{"compound": "Zr₂NiP₂", "space_group": "No. 194", "method": "DFT (r2SCAN)", "average on-site force constant of Zr [N/m]": 164, "average on-site force constant of Ni [N/m]": 194, "average on-site force constant of P [N/m]": 219}
{"compound": "Hf₂CP", "space_group": "No. 194", "method": "DFT (r2SCAN)", "average on-site force constant of Hf [N/m]": 222, "average on-site force constant of C [N/m]": 187, "average on-site force constant of P [N/m]": 192}
{"compound": "Ba₆SbP₃", "space_group": "No. 11", "method": "r²SCAN+rVV10", "average on-site force constant of Ba [N/m]": 59, "average on-site force constant of Sb [N/m]": 54, "average on-site force constant of P [N/m]": 63}
{"compound": "Cs₂S", "space_group": "No. 62", "method": "r²SCAN+rVV10", "average on-site force constant of Cs [N/m]": 31, "average on-site force constant of S [N/m]": 41}
{"compound": "MnGe₂F₆", "space_group": "No. 14", "method": "r²SCAN+U", "average on-site force constant of Mn [N/m]": 156, "average on-site force constant of Ge [N/m]": 244, "average on-site force constant of F [N/m]": 105}
{"compound": "Ca₃MoO₆", "space_group": "No. 14", "method": "DFT (r2SCAN)", "average on-site force constant of Ca [N/m]": 136, "average on-site force constant of Mo [N/m]": 533, "average on-site force constant of O [N/m]": 187}
{"compound": "LaEr3S6", "space_group": "P21/m", "method": "DFT (r2SCAN)", "average on-site force constant of La [N/m]": 118, "average on-site force constant of Er [N/m]": 137, "average on-site force constant of S [N/m]": 110}
{"compound": "Sr2As", "space_group": "I4/mmm", "method": "r²SCAN+rVV10", "average on-site force constant of Sr [N/m]": 56, "average on-site force constant of As [N/m]": 57}
{"compound": "DyPS₄", "space_group": "No. 142", "method": "DFT (r2SCAN)", "average on-site force constant of Dy [N/m]": 102, "average on-site force constant of P [N/m]": 399, "average on-site force constant of S [N/m]": 155}
{"compound": "beta-ZrNCl", "method": "r²SCAN+rVV10", "average on-site force constant of Zr [N/m]": 318, "average on-site force constant of N [N/m]": 270, "average on-site force constant of Cl [N/m]": 82}
{"compound": "TlSCN", "space_group": "Pbcm", "method": "DFT (r2SCAN)", "average on-site force constant of Tl [N/m]": 21, "average on-site force constant of C [N/m]": 724, "average on-site force constant of N [N/m]": 545, "average on-site force constant of S [N/m]": 211}
{"compound": "AcBr₃", "space_group": "No. 176", "method": "r²SCAN+rVV10", "average on-site force constant of Ac [N/m]": 107, "average on-site force constant of Br [N/m]": 59}
{"compound": "Mg₂Sn₃O₈", "space_group": "No. 12", "method": "DFT (r2SCAN)", "average on-site force constant of Mg [N/m]": 136, "average on-site force constant of Sn [N/m]": 452, "average on-site force constant of O [N/m]": 217}
{"compound": "Hf₄CN₃", "space_group": "No. 221", "method": "DFT (r2SCAN)", "average on-site force constant of Hf [N/m]": 239, "average on-site force constant of C [N/m]": 245, "average on-site force constant of N [N/m]": 203}
{"compound": "BaGdCl5", "space_group": "C2/c", "method": "r²SCAN+rVV10", "average on-site force constant of Ba [N/m]": 60, "average on-site force constant of Gd [N/m]": 136, "average on-site force constant of Cl [N/m]": 66}
{"compound": "KBeP₃O₉", "space_group": "No. 19", "method": "DFT (r2SCAN)", "average on-site force constant of K [N/m]": 31, "average on-site force constant of Be [N/m]": 257, "average on-site force constant of P [N/m]": 1061, "average on-site force constant of O [N/m]": 411}
{"compound": "double perovskite Sr₂CuTeO₆", "method": "DFT (r2SCAN)", "average on-site force constant of Sr [N/m]": 104, "average on-site force constant of Cu [N/m]": 181, "average on-site force constant of Te [N/m]": 722, "average on-site force constant of O [N/m]": 188}
{"compound": "Ba₂Co(SeO₃)₂Cl₂", "space_group": "No. 58", "method": "r²SCAN+U", "average on-site force constant of Ba [N/m]": 78, "average on-site force constant of Co [N/m]": 145, "average on-site force constant of Se [N/m]": 556, "average on-site force constant of Cl [N/m]": 49, "average on-site force constant of O [N/m]": 218}
{"compound": "In₂SiS₃", "space_group": "No. 2", "method": "r²SCAN+rVV10", "average on-site force constant of In [N/m]": 32, "average on-site force constant of Si [N/m]": 301, "average on-site force constant of S [N/m]": 136}
{"compound": "CoSF", "space_group": "No. 10", "method": "DFT (r2SCAN)", "average on-site force constant of Co [N/m]": 169, "average on-site force constant of S [N/m]": 197, "average on-site force constant of F [N/m]": 86}
{"compound": "Y(ClO₄)₃", "space_group": "No. 176", "method": "DFT (r2SCAN)", "average on-site force constant of Y [N/m]": 168, "average on-site force constant of Cl [N/m]": 1360, "average on-site force constant of O [N/m]": 365}
{"compound": "BaFe₂OS₂", "space_group": "No. 59", "method": "DFT (r2SCAN)", "average on-site force constant of Ba [N/m]": 83, "average on-site force constant of Fe [N/m]": 148, "average on-site force constant of O [N/m]": 165, "average on-site force constant of S [N/m]": 116}
{"compound": "AgIn(SeO₄)₂", "space_group": "No. 12", "method": "DFT (r2SCAN)", "average on-site force constant of Ag [N/m]": 45, "average on-site force constant of In [N/m]": 255, "average on-site force constant of Se [N/m]": 912, "average on-site force constant of O [N/m]": 259}
{"compound": "Cd₂OSe", "space_group": "No. 36", "method": "DFT (r2SCAN)", "average on-site force constant of Cd [N/m]": 102, "average on-site force constant of O [N/m]": 140, "average on-site force constant of Se [N/m]": 89}